Crystal, Symmetry, Case, Theory, Remark, Principal component of A(¹⁷⁷Hf) with the smallest absolute value [MHz], ¹⁷⁷Hf principal hyperfine coupling constant (middle by magnitude) [MHz], ¹⁷⁷Hf HFC principal value A_ii (greatest in magnitude) [MHz]
HfO2, No. 29, "Ta on the Hf site (Ta_Hf), charge -2, spin 1/2, about C1 symmetry, nucleus: Hf with 7 O at 2.07 to 2.21 Å, 3.51 Å from the atom with the most spin", DFT-HSE06, hardly checked against measurements for such a metal; this charge is never the stable one; the electron may be partly the host's own; the isotropic part lacks core polarization, 6.04, 6.62, 7.09